First-principles data

Calculations on rock-salt TiN (Fm-3m) (+1.5% uniaxial strain along [001]) with PBEsol yield a lowest optical-branch frequency at the BZ center (negative for an imaginary mode) of 489.1 cm-1.

Calculations on BiGaNi2 (No. 31) (uniaxial ε_[001] = +1.5%, ε_⊥ = 0) with PBE yield an average nearest-neighbor distance ⟨d_NN⟩ of 2.548 Å, a shortest Bi–neighbor distance in the first coordination shell of 2.777 Å and a largest Bi–ligand distance in the first coordination shell of 3.469 Å.